CaOsO2Te (P4/mmm) by GGA-PBE => density of states within about 0.2 eV of the Fermi level 0.474 states/eV per atom, spin polarisation near the Fermi level 4.04 %, largest spin moment on one atom 0.072 μB
SrCo2P2 (I4/mmm) by GGA-PBE => density of states within about 0.2 eV of the Fermi level 0.707 states/eV per atom, spin polarisation near the Fermi level 29.90 %, largest spin moment on one atom 0.305 μB
hexagonal tungsten mononitride (P-6m2) by r²SCAN => density of states within about 0.2 eV of the Fermi level 0.483 states/eV per atom, mean Fermi velocity 7.413 10⁵ m/s
CrNbS4 (P-6m2), under 4 GPa pressure by revPBE+SOC (remark: doubtful) => density of states within about 0.2 eV of the Fermi level 0.468 states/eV per atom
collapsed tetragonal Ca122, biaxially strained by -0.8% in the (110) plane by LDA (VWN) => density of states within about 0.2 eV of the Fermi level 0.478 states/eV per atom
Pd4Se (P-421c), -1% biaxial strain in the (001) plane by LAK => density of states within about 0.2 eV of the Fermi level 0.453 states/eV per atom
MnFePtNi (Pmmm), +2.4% strain applied along the [100] axis by r²SCAN => density of states within about 0.2 eV of the Fermi level 0.542 states/eV per atom, mean Fermi velocity 4.681 10⁵ m/s, spin polarisation near the Fermi level -39.72 %, largest spin moment on one atom 3.827 μB
WNbS2Se2 (P-6m2) by PBE+D3(BJ) => density of states within about 0.2 eV of the Fermi level 0.474 states/eV per atom
Zr6NiTe2 (P-62m), -2.4% biaxial strain in the (10-10) plane, other dimensions held by LDA => density of states within about 0.2 eV of the Fermi level 0.605 states/eV per atom, energy relative to the unstrained cell 23.65 meV/atom, mean in-plane stress, positive in tension -8.224 GPa
TiMoN2 (P4/mmm) by GGA-PBE => density of states within about 0.2 eV of the Fermi level 0.600 states/eV per atom, mean Fermi velocity 5.236 10⁵ m/s
MnCrP2 (P-3m1), on the lattice of MnVP2 by r²SCAN => density of states within about 0.2 eV of the Fermi level 0.658 states/eV per atom, mean Fermi velocity 2.348 10⁵ m/s, spin polarisation near the Fermi level -21.80 %, largest spin moment on one atom 2.562 μB
MnAgP (P-62m) by r²SCAN (remark: not the ground state) => density of states within about 0.2 eV of the Fermi level 0.366 states/eV per atom, spin polarisation near the Fermi level -42.58 %, largest spin moment on one atom 4.320 μB
Sn2SiC (P-6m2) by LDA => density of states within about 0.2 eV of the Fermi level 0.432 states/eV per atom, mean Fermi velocity 3.890 10⁵ m/s
manganese(II) telluride (MnTe) (P6_3/mmc), ε = +2% along [11-20], all other strain components zero by GGA-PBEsol (remark: not the ground state; doubtful) => density of states within about 0.2 eV of the Fermi level 0.973 states/eV per atom, spin polarisation near the Fermi level -34.01 %
B2 NiMn, under 10 GPa pressure by GGA-PBEsol => density of states within about 0.2 eV of the Fermi level 0.780 states/eV per atom, mean Fermi velocity 3.513 10⁵ m/s, spin polarisation near the Fermi level -61.07 %, largest spin moment on one atom 3.257 μB
AuAg2Cd (Fm-3m) by GGA-PBEsol => density of states within about 0.2 eV of the Fermi level 0.277 states/eV per atom, mean Fermi velocity 13.58 10⁵ m/s
ScAg2 (I4/mmm) by GGA-PBE => density of states within about 0.2 eV of the Fermi level 0.425 states/eV per atom, mean Fermi velocity 4.954 10⁵ m/s
FeNi5 (P-3m1) by WC => density of states within about 0.2 eV of the Fermi level 1.391 states/eV per atom, spin polarisation near the Fermi level -73.13 %, largest spin moment on one atom 2.530 μB
platinum monogermanide (PtGe) (F-43m), same cell size and shape as SnGe by GGA-PBE => density of states within about 0.2 eV of the Fermi level 0.616 states/eV per atom, mean Fermi velocity 6.272 10⁵ m/s
HfSi4CGe4 (R3m), under 7.5 GPa pressure by rev-vdW-DF2 => density of states within about 0.2 eV of the Fermi level 0.490 states/eV per atom
Cu2NCl (P-4m2) by r2SCAN+rVV10 => density of states within about 0.2 eV of the Fermi level 0.439 states/eV per atom, mean Fermi velocity 3.613 10⁵ m/s
CaMgTi2P4 (P4/mmm) by GGA-PBEsol => density of states within about 0.2 eV of the Fermi level 0.333 states/eV per atom
HfVN2 (P-6m2) by MS2 => density of states within about 0.2 eV of the Fermi level 0.462 states/eV per atom
1T-platinum diselenide, -1.2% strain applied along the [1-100] axis by LDA => density of states within about 0.2 eV of the Fermi level 0.249 states/eV per atom, energy relative to the unstrained cell 1.049 meV/atom, uniaxial stress, positive in tension -1.394 GPa
RuCoSn2 (P2_1) by GGA-PBE (remark: doubtful) => density of states within about 0.2 eV of the Fermi level 0.514 states/eV per atom, spin polarisation near the Fermi level -48.51 %
Au6HgSn (R-3m) by WC => density of states within about 0.2 eV of the Fermi level 0.282 states/eV per atom
PtReS4 (P2/m) by LDA => density of states within about 0.2 eV of the Fermi level 0.551 states/eV per atom
TiSnSe4, isolated sheet, -1.5% in-plane biaxial strain by GGA-PBEsol => density of states within about 0.2 eV of the Fermi level 0.199 states/eV per atom, energy relative to the unstrained cell 4.549 meV/atom, mean in-plane stress, positive in tension -1.246 N/m
W4MoN5 (Amm2) by GGA-PBEsol => density of states within about 0.2 eV of the Fermi level 0.526 states/eV per atom
SiTa (I-4m2), same cell size and shape as SiGa by GGA-PBE => density of states within about 0.2 eV of the Fermi level 0.585 states/eV per atom
cubic perovskite BaFeO3, biaxially strained by +1% in the (001) plane by GGA-PBEsol => density of states within about 0.2 eV of the Fermi level 0.216 states/eV per atom, spin polarisation near the Fermi level -14.09 %, largest spin moment on one atom 2.742 μB, energy relative to the unstrained cell 2.062 meV/atom, mean in-plane stress, positive in tension 2.658 GPa
InAl3C3 (P-6m2), -1% strain applied along the [0001] axis by LDA => density of states within about 0.2 eV of the Fermi level 0.251 states/eV per atom